Simulation summary

When SnAlPt (space group F-43m, #216) is calculated with HSE, the density of electronic states g(E) within roughly 0.2 eV on either side of the Fermi level is 0.288 states/eV per atom, the avg. Fermi velocity vF is 11.48 10⁵ m/s, the G_Hill is 39.19 GPa, the modulus of elasticity (Hill average) is 107.0 GPa, the elastic tensor component C11 is 177.2 GPa and the elastic tensor component C12 is 109.8 GPa. When SrBrCl (space group P4/mmm, #123) (superlattice with a 2 + 2 repeat) is calculated with HSE06+BSE, the refractive index n at 589 nm with electron-hole interaction is 1.900. We ran r²SCAN on KSeO2F (space group P2_1/m, #11) (uniaxially strained by +1.6% along [100]) and found that its strain energy is 0.573 meV atom⁻¹ and its uniaxial tensile stress (negative in compression) is 0.612 GPa. We ran GGA-PBEsol on GaSc2Al3N6 (space group P3m1) and found that its G_Hill is 161.2 GPa, its modulus of elasticity (Hill average) is 393.9 GPa, its elastic tensor component C11 is 482.4 GPa, its elastic tensor component C12 is 131.6 GPa and its elastic tensor component C13 is 87.93 GPa. When BSe (space group Fmm2, #42) is calculated with HSE, the theoretical Eg (direct) is 4.019 eV. We ran rev-vdW-DF2 on Sn3ZrS3Se5 (space group P3m1, #156) and found that its hole effective mass (harmonic mean over directions) is 0.586 m0. We ran HSE12+SOC on Al4Ir5Nb (space group P4/mmm, #123) and found that its density of electronic states g(E) within roughly 0.2 eV on either side of the Fermi level is 0.154 states/eV per atom. When Rb3NaAuICl2 (space group Pm) is calculated with PET-OMAD-S (machine-learned potential), the V/N is 36 A^3/atom. We ran PET-OMat-S (machine-learned potential) on CuNi2Y2 (space group Immm, #71) (remark: without LO-TO splitting) and found that its top zone-centre optical mode is 204 cm⁻¹. We ran vdW-DF-cx on Al2Ni2Co4Nb3Ti (space group Cm, #8) (remark: doubtful: it includes the strain energy of another functional's geometry) and found that its formation energy referenced to the Cmmm phases of Ti2Co2NiAl and Nb2Co2NiAl is 19.35 meV atom⁻¹. We ran DFT-LDA on PbB2Se4 (space group I422) and found that its theoretical band gap is 1.6 eV. When AgCu2 (space group Cmcm, #63) is calculated with vdW-DF3-opt1, the density of electronic states g(E) within roughly 0.2 eV on either side of the Fermi level is 0.320 states/eV per atom.